Simulation summary

Formula, Case, Method, Quadrupole coupling eQVzz/h of ⁶⁹Ga [MHz], Net spin on the atom (in its Voronoi cell) [electrons]
wurtzite GaN, "phosphorus on the nitrogen site, charge +1, spin 1/2, about C1 symmetry, nucleus: Ga with 4 N at 1.92 to 1.97 Å, 4.98 Å from the atom with the most spin", PBEsol on HSE06 geometries, 8.92, 0.004